1. glassy Ga2O3, O atom (of a hydroxyl; neighbours Ga at 1.83 Å (which has 4 O), Ga at 1.94 Å (4 O); H at 1.006 Å; 1.01 Å from the defect) at interstitial H (charge +1; as a hydroxyl; nearest metals Ga at 2.3 Å, Ga at 2.4 Å, Ga at 2.4 Å, Ga at 2.5 Å and Ga at 2.9 Å), convolved with a 1 eV broadening function, energies calibrated on the observed peak of ZnO: r²SCAN with half a core hole (remark: not checked against measurements; a learned potential made the glass) σ_peak of the O K-edge absorption (single peak) 1.70 Mb
2. indium gallium oxide (amorphous, 1 In per 5 Ga), O atom (neighbours Ga at 1.84 Å (which has 4 O), Ga at 1.96 Å (5 O), In at 2.12 Å (5 O)), pristine, quenched model 7, 1 eV broadening, energies calibrated against the measured ZnO peak: r²SCAN with a full core hole (remark: not checked against measurements; a learned potential made the glass) absolute height of the 1st of 3 peaks in the oxygen K-edge absorption spectrum 1.04 Mb, oxygen K-edge photoabsorption cross section at peak 2 of 3 0.79 Mb, oxygen K-edge X-ray absorption cross section at peak 3 of 3 0.71 Mb
3. amorphous 4:1:1 indium-gallium-zinc oxide, O atom (neighbours Ga at 1.85 Å (which has 4 O), In at 2.10 Å (4 O), In at 2.49 Å (6 O)), pristine, quenched model 7, 1 eV broadening, energies calibrated against the measured ZnO peak: r²SCAN with half a core hole (remark: not checked against measurements; a learned potential made the glass) absolute height of the 1st of 2 peaks in the oxygen K-edge absorption spectrum 1.17 Mb, oxygen K-edge photoabsorption cross section at peak 2 of 2 0.62 Mb
4. amorphous In-Ga-Zn oxide (In:Ga:Zn = 1:1:2), mean spectrum of 8 random O atoms, defect-free, quenched sample 5, 1 eV broadening, energy scale calibrated to ZnO's measured peak: r²SCAN with half a core hole (remark: not checked against measurements; a learned potential made the glass) σ_peak of the O K-edge absorption (single peak) 1.20 Mb
5. amorphous 2:1:3 indium-gallium-zinc oxide, O atom (of a hydroxyl; neighbours In at 2.16 Å (which has 6 O), In at 2.22 Å (5 O), Zn at 2.28 Å (5 O); H at 0.964 Å; 0.96 Å from the defect) at interstitial H (charge +1; as a hydroxyl; nearest metals In at 2.7 Å, In at 2.8 Å, Zn at 2.8 Å, Zn at 2.8 Å and Ga at 3.1 Å), convolved with a 1 eV broadening function, energies calibrated on the observed peak of ZnO: LAK with a full core hole on r²SCAN geometries (remark: not checked against measurements; a learned potential made the glass; includes a lasting rearrangement of the glass) absolute height of the 1st of 2 peaks in the oxygen K-edge absorption spectrum 1.39 Mb, oxygen K-edge photoabsorption cross section at peak 2 of 2 1.01 Mb
6. indium zinc oxide (amorphous, 1 In per 2 Zn), O atom (neighbours Zn at 1.97 Å (which has 4 O), Zn at 1.99 Å (5 O), Zn at 2.11 Å (4 O), In at 2.15 Å (6 O)), pristine, quenched model 5, 1 eV broadening, energies calibrated against the measured ZnO peak: r²SCAN with a full core hole (remark: not checked against measurements; a learned potential made the glass) absolute height of the 1st of 2 peaks in the oxygen K-edge absorption spectrum 0.98 Mb, oxygen K-edge photoabsorption cross section at peak 2 of 2 0.95 Mb
7. indium gallium oxide (amorphous, 3 In per 1 Ga), O atom (neighbours Ga at 1.86 Å (which has 4 O), In at 2.23 Å (5 O), In at 2.26 Å (6 O), In at 2.59 Å (6 O); 2.4 Å from the defect) at an O vacancy (charge +2; the missing O was bonded to 3 In and 1 Ga; nearest metals In at 1.9 Å, In at 2.2 Å, Ga at 2.4 Å, In at 2.6 Å and In at 3.3 Å), convolved with a 1 eV broadening function, energies calibrated on the observed peak of ZnO: LAK with a full core hole on r²SCAN geometries (remark: not checked against measurements; a learned potential made the glass) absolute height of the 1st of 3 peaks in the oxygen K-edge absorption spectrum 1.26 Mb, oxygen K-edge photoabsorption cross section at peak 2 of 3 0.73 Mb, oxygen K-edge X-ray absorption cross section at peak 3 of 3 0.35 Mb
8. indium gallium oxide (amorphous, 2 In per 1 Ga), O atom (of a hydroxyl; neighbours In at 2.09 Å (which has 7 O), In at 2.19 Å (6 O), In at 2.36 Å (6 O); H at 1.006 Å; 1.01 Å from the defect) at interstitial H (charge +1; as a hydroxyl; nearest metals In at 2.3 Å, In at 2.5 Å, In at 2.8 Å, In at 2.8 Å and In at 2.8 Å), convolved with a 1 eV broadening function, energies calibrated on the observed peak of ZnO: r²SCAN with a full core hole (remark: not checked against measurements; a learned potential made the glass) absolute height of the 1st of 3 peaks in the oxygen K-edge absorption spectrum 0.68 Mb, oxygen K-edge photoabsorption cross section at peak 2 of 3 1.30 Mb, oxygen K-edge X-ray absorption cross section at peak 3 of 3 1.32 Mb
9. gallium zinc oxide (amorphous, 1 Ga per 1 Zn), O atom (of a hydroxyl; neighbours Ga at 1.93 Å (which has 5 O), Zn at 2.02 Å (5 O), Zn at 2.14 Å (4 O); H at 0.983 Å; 0.98 Å from the defect) at interstitial H (charge +1; as a hydroxyl; nearest metals Zn at 2.3 Å, Ga at 2.6 Å, Ga at 2.6 Å, Zn at 2.6 Å and Zn at 2.7 Å), convolved with a 1 eV broadening function, energies calibrated on the observed peak of ZnO: r²SCAN with a full core hole (remark: not checked against measurements; a learned potential made the glass) absolute height of the 1st of 2 peaks in the oxygen K-edge absorption spectrum 1.07 Mb, oxygen K-edge photoabsorption cross section at peak 2 of 2 1.43 Mb
10. amorphous In-Zn oxide (In:Zn = 5:1), O atom (of a hydroxyl; neighbours In at 2.18 Å (which has 6 O), In at 2.19 Å (5 O), In at 2.32 Å (6 O); H at 0.983 Å; 0.98 Å from the defect) at interstitial H (charge +1; as a hydroxyl; nearest metals Zn at 2.3 Å, In at 2.4 Å, In at 2.4 Å, In at 2.6 Å and In at 3.7 Å), 1 eV broadening, energy scale calibrated to ZnO's measured peak: LAK with a full core hole on r²SCAN geometries (remark: not checked against measurements; a learned potential made the glass) absolute height of the 1st of 2 peaks in the oxygen K-edge absorption spectrum 1.17 Mb, oxygen K-edge photoabsorption cross section at peak 2 of 2 0.97 Mb
11. amorphous In-Zn oxide (In:Zn = 1:5), O atom (of a hydroxyl; neighbours Zn at 2.04 Å (which has 4 O), Zn at 2.05 Å (4 O), In at 2.14 Å (5 O); H at 0.979 Å; 0.98 Å from the defect) at interstitial H (charge +1; as a hydroxyl; nearest metals In at 2.5 Å, Zn at 2.5 Å, Zn at 2.6 Å, Zn at 2.8 Å and Zn at 2.8 Å), 1 eV broadening, energy scale calibrated to ZnO's measured peak: r²SCAN with a full core hole (remark: not checked against measurements; a learned potential made the glass; includes a lasting rearrangement of the glass) absolute height of the 1st of 2 peaks in the oxygen K-edge absorption spectrum 0.96 Mb, oxygen K-edge photoabsorption cross section at peak 2 of 2 1.68 Mb
12. indium zinc oxide (amorphous, 2 In per 1 Zn), O atom (neighbours Zn at 2.12 Å (which has 4 O), In at 2.12 Å (6 O), In at 2.19 Å (6 O), In at 2.30 Å (6 O)), pristine, quenched model 6, 1 eV broadening, energies calibrated against the measured ZnO peak: LAK with a full core hole on r²SCAN geometries (remark: not checked against measurements; a learned potential made the glass) absolute height of the 1st of 3 peaks in the oxygen K-edge absorption spectrum 1.18 Mb, oxygen K-edge photoabsorption cross section at peak 2 of 3 0.78 Mb, oxygen K-edge X-ray absorption cross section at peak 3 of 3 0.52 Mb
13. amorphous 1:3:6 indium-gallium-zinc oxide, O atom (neighbours Zn at 1.86 Å (which has 4 O), Zn at 1.87 Å (4 O), Zn at 1.93 Å (4 O)), pristine, quenched model 8, 1 eV broadening, energies calibrated against the measured ZnO peak: r²SCAN with half a core hole (remark: not checked against measurements; a learned potential made the glass) absolute height of the 1st of 2 peaks in the oxygen K-edge absorption spectrum 1.22 Mb, oxygen K-edge photoabsorption cross section at peak 2 of 2 0.59 Mb
14. gallium zinc oxide (amorphous, 2 Ga per 1 Zn), O atom (neighbours Ga at 1.84 Å (which has 4 O), Ga at 1.88 Å (3 O), Zn at 1.94 Å (4 O); 2.94 Å from the defect) at an O vacancy (charge 0; the missing O was bonded to 3 Ga; nearest metals Ga at 1.4 Å, Ga at 1.9 Å, Ga at 2.7 Å, Zn at 3.2 Å and Ga at 3.5 Å), convolved with a 1 eV broadening function, energies calibrated on the observed peak of ZnO: LAK with a full core hole on r²SCAN geometries (remark: not checked against measurements; a learned potential made the glass) absolute height of the 1st of 2 peaks in the oxygen K-edge absorption spectrum 1.09 Mb, oxygen K-edge photoabsorption cross section at peak 2 of 2 0.38 Mb
15. glassy InGaZnO4, O atom (neighbours Ga at 1.87 Å (which has 4 O), In at 2.09 Å (6 O), In at 2.22 Å (6 O)), pristine, quenched model 8, 1 eV broadening, energies calibrated against the measured ZnO peak: r²SCAN with half a core hole (remark: not checked against measurements; a learned potential made the glass) absolute height of the 1st of 2 peaks in the oxygen K-edge absorption spectrum 0.76 Mb, oxygen K-edge photoabsorption cross section at peak 2 of 2 1.18 Mb
16. amorphous 1:4:1 indium-gallium-zinc oxide, O atom (neighbours Ga at 1.87 Å (which has 4 O), Zn at 2.02 Å (4 O), Ga at 2.15 Å (5 O), Zn at 2.20 Å (4 O)), pristine, quenched model 4, 1 eV broadening, energies calibrated against the measured ZnO peak: r²SCAN with a full core hole (remark: not checked against measurements; a learned potential made the glass) absolute height of the 1st of 3 peaks in the oxygen K-edge absorption spectrum 1.56 Mb, oxygen K-edge photoabsorption cross section at peak 2 of 3 0.67 Mb, oxygen K-edge X-ray absorption cross section at peak 3 of 3 0.45 Mb